Computed values

At the MACE-MPA-0 (machine-learned potential) level, SrAl4Ga2 (space group Pmm2) (remark: doubtful: the cell and its end members may not have kept one structure) shows an alloy formation enthalpy from the P4/mmm parent compounds SrGa6 and SrAl6 of -25.36 meV per atom.
At the r²SCAN-L level, Al5 Ga1 Sr1 (space group P4mm, tetragonal) (remark: doubtful: it includes the strain energy of another functional's geometry) shows an alloy formation enthalpy from the P4/mmm parent compounds SrGa6 and SrAl6 of -23.14 meV per atom.